Calculated properties

[RPBE] Sb_2 supported on the 0.25 ML (2×2) phase of hcp-bound O on Ru(0001), unreacted with the surface (remark: the same calculation in r2SCAN+rVV10 missed its lab check; rests on an intact structure that is metastable against reacting with the surface): energy of the heaped or upright form relative to the flat-lying form = 2.43 eV
[ωB97X-D3(BJ)] gas-phase ligand exchange between SiF4 and SiH2Cl2 to form SiHF3 and SiHCl2F: R_Si–F (reacting bond in reactant 1) = 1.57 Å, Mayer bond order in reactant 1 of the Si–F bond involved in the reaction = 1.20, Hirshfeld charge of Si in the first reactant = 0.69 e, r(Si-H) for the reacting bond of reactant 2 = 1.47 Å, MBO of the reacting Si–H bond in reactant 2 = 0.94, Hirshfeld charge on Si in the second reactant = 0.35 e
[transition-state theory on r2SCAN+rVV10 with PBEsol's prefactor] N/Mo(100) (single adatom) (remark: this method missed its lab check on barriers; probably depends on the cell's size; the slab's magnetism may be an artefact): rate constant k_hop(25 °C) per path, easiest direction = 6e-07 s⁻¹, rate constant k_hop(100 °C) per path, easiest direction = 0.0042 s⁻¹, rate constant k_hop(250 °C) per path, easiest direction = 100 s⁻¹, rate constant k_hop(400 °C) per path, easiest direction = 27000 s⁻¹
[r2SCAN+rVV10] (Mg, Si) co-doped layered hexagonal AlN with 16.7% Mg and 16.7% Si on the cation sites, layers held flat, clamped to the wurtzite phase's (0001) plane at -1% biaxial strain, one quasi-random Al32Mg8Si8N48 cell: effective coordination number of nitrogen = 3.3, average bond length lav of N = 1.792 Å
[rev-vdW-DF2] W(110) covered by half a monolayer of O in 3-fold hollow sites with (2×1) periodicity, band of the W-O stretch of O bonded to Hf and three W (the 2nd highest in wavenumber of 3 such; one mode per cell) at the reacting site after the step HfCl4 → HfCl3* + Cl*, 1.1 nm² cell (remark: not checked against measurements; the product may have lower forms): IR intensity per cell with the field normal to the surface = 1.1 km/mol
[r2SCAN+rVV10] Pca2₁ HfO2 with La on 9.38% and V on 9.38% of the cation sites, stress-free, one quasi-random Hf26La3V3O64 cell, lowest unconstrained path found for polarization reversal in 32 formula units (remark: not checked against measurements; the polar phase is strongly distorted; the path passes a structure below both polar states): barrier height for polarization switching = 26.0 meV per formula unit
[HSE06 on r2SCAN geometries] a-In–Ga–Zn–O with cation ratio In:Ga:Zn = 1:4:1, O atom (bonded to 1 In and 2 Ga; 3.52 Å from the defect) at an O vacancy holding one H (charge +1; as H on metal; the missing O was bonded to 1 In and 2 Ga; nearest metals Ga at 2.0 Å, In at 2.1 Å, Ga at 2.2 Å, Ga at 3.1 Å and In at 3.6 Å) (remark: such values missed their lab check; a learned potential made the glass): C_Q (e²qQ/h) of ¹⁷O = 5.21 MHz
[r2SCAN+rVV10] silylated SiO2 (α-cristobalite, (101) face) with 2.4 –OSi(CH₃)₃ and 2.4 residual OH per nm², surface Si atom (bonded to O and 2 C, and to C of the adsorbate; 1.3 Å below the adsorbate-free surface's top heavy atom) beside reacted C2H2 (turned into C3H5 (with CH3 from the slab, on Si)), coverage 0.61 per nm² (remark: one of several forms of this termination; other products may be lower): Si–O bond length = 1.67 Å, length of the shortest silicon–carbon bond = 1.86 Å, longest Si-C bond distance = 1.87 Å, substrate–adsorbate bond distance d(Si–C) = 1.86 Å
[PBEsol on r2SCAN geometries] monoclinic HfO2(001) film with Ti3AlC(001) top and bottom electrodes, Mg on Hf's site (2.9 Å into the monoclinic HfO2(001) from the electrode's outer plane; nearest its centre are Mg at 0.0 Å, O at 1.9 Å and O at 2.0 Å) in a stack (remark: atoms' shifts narrowly missed their lab check; one small model of the interface; the stack's own moments are left out): defect-induced initial-state Hf 4f core-level shift for one atom 3.3 Å from the defect center = -0.20 eV, defect-induced initial-state Ti 2p core-level shift for one atom 3.3 Å from the defect center = 0.14 eV, initial-state ΔBE(Hf 4f) due to the defect (single atom, lower ΔBE of 2 site types 3.5 Å from defect center) = -0.30 eV, defect-induced Hf 4f core-level binding energy shift (initial-state approximation, single atom at 3.5 Å from the defect centre, higher-valued of 2 groups there) = -0.06 eV, defect-induced initial-state Al 2p core-level shift for one atom 3.5 Å from the defect center = -0.04 eV, defect-induced initial-state O 1s core-level shift for one atom 3.5 Å from the defect center = -0.11 eV
[a collision-limit estimate on PBE0-D3(BJ)] gas-phase reaction Mo(PF3)5 → Mo(PF3)4 + PF3 (remark: not checked against measurements): log10 of the upper-bound first-order rate constant (s⁻¹) in the high-pressure limit at 200 °C = 0.1, log10 of the upper-bound first-order rate constant (s⁻¹) in the high-pressure limit at 300 °C = 3.3, log10 of the upper-bound first-order rate constant (s⁻¹) in the high-pressure limit at 400 °C = 5.6
[LAK on r2SCAN geometries] amorphous form of In2O3, In atom (bonded to 6 O; 2.89 Å from the defect) at interstitial H (charge -1; as H on metal; nearest metals In at 1.8 Å, In at 2.0 Å, In at 2.9 Å, In at 3.1 Å and In at 3.1 Å) (remark: such values missed their lab check, which had only other elements; a learned potential made the glass; usually not the lowest form at this charge; includes a lasting rearrangement of the glass; the sign means little, as η is near 1): QCC C_Q for In-115 = 126 MHz
[DFT (PBEsol)] Al0.75Sc0.25N in the flat-layer P6_3/mmc-type hexagonal structure (planarity imposed), cation sites 6.25% occupied by Zr and 2.08% vacant for charge neutrality, clamped to the wurtzite phase's (0001) plane at -3% biaxial strain, one quasi-random Al32Sc12Zr3N48 cell (remark: not checked against measurements): energy relative to the wurtzite film = 343.6 meV per formula unit
[DLPNO-CCSD(T)/CBS//B3LYP-D4 plus ωB97M-V/SMD solvation] oxidation of the Si–Si bond in the silicon cluster model SiH(SiH3)2-SiH3 by HO2⁻ in aqueous solution, no further explicit waters, etchant at 1 mol/L, multistep oxidation (remark: this method missed its lab check; with so few waters the separated reactants lie too high, so the etchant seems too reactive): Gibbs free energy of association of the separated reactants into the reactant complex at 25 °C = 23.7 kJ/mol, G(adduct intermediate) − G(separated reactants) at 25 °C = -2.1 kJ/mol, free energy of the second transition state (formation of the Si-O bond with cleavage of the Si-Si and O-O bonds) with respect to the isolated reactants at 25 °C = 16.7 kJ/mol, Gibbs free energy change from the separated reactants to the product complex at 25 °C = -502.8 kJ/mol
[DFT (r2SCAN)] an extra Ir atom in amorphous SrTiO3, charge +1, mean over cells' lowest sites (remark: a learned potential made the glass): Bader charge on the Ir atom = 0.50 e, M_tot = 0.0 μB
[PBEsol ΔSCF on r2SCAN+rVV10 geometries] hydroxylated α-Al2O3(0001) surface with 15.3 bridging OH groups per nm², C atom (bonded to 3 H and C; one of 5 alike) of intact adsorbed Ta(OEt)5, coverage 0.73 per nm² (remark: its lab check passed, but had no case like this): C 1s binding energy (referenced to the vacuum level of the adsorbate-free surface, calibrated to one measured line) = 289.45 eV
[r2SCAN + T-matrix and Boltzmann transport] 3C-SiC in F-43m, F on C's site, charge +2, 1 unpaired electron, no free-carrier scattering, 1e20 defects/cm³ (remark: this method missed its lab check on dopants that give free carriers; the defect's scattering is probably a little low; leaves out scattering by the defect's spin or reorientation; may not be converged in the phonon mesh; rough, as an atom is too loosely held to be harmonic): κL reduction at room temperature = 68 %, increase in thermal resistivity at room temperature = 4.1 m K/kW